Simulation summary

When YPd₂O₄(101) surface (I4₁/a) (O termination above YO) is calculated with r2SCAN, the work function Φ is 5.0 eV.
We ran r2SCAN on the (100) surface of Ca19In8N7 (Fm-3m) (ending in In4N over 5 Ca) and found that its work function Φ is 3.5 eV.
When Ba₃N(213̄0) surface (P6₃/mcm) (a half-occupied layer of N termination above Ba) is calculated with r2SCAN+rVV10, the work function Φ is 2.6 eV.
We ran r2SCAN on CaPtSn(001) surface (Pnma) (Ca termination above Pt) and found that its work function Φ is 3.1 eV.
When ZrMn₄Al₈(110) surface (I4/mmm) (2 Al termination above 2 Al and ZrMn₂) is calculated with r2SCAN, the work function Φ is 4.5 eV.
When YCu₄In(100) surface (F4̄3m) (2 Cu termination above In) is calculated with r2SCAN, the work function Φ is 4.2 eV.
We ran r2SCAN on UPtGa₅(001) surface (P4/mmm) (2 Ga termination above Pt) and found that its work function Φ is 3.8 eV.
When Sc₅NiPd₄(001) surface (P4/mmm) (Sc termination above Ni) is calculated with r2SCAN, the work function Φ is 3.5 eV.